Computed values

When Cd2SnPbPSb3 [P1] is calculated with LAK (remark: doubtful: it includes the strain energy of another functional's geometry), the energy of mixing from Cd2Sn2PSb3 and Cd2Pb2PSb3 in the C2 structure is -0.427 meV/atom.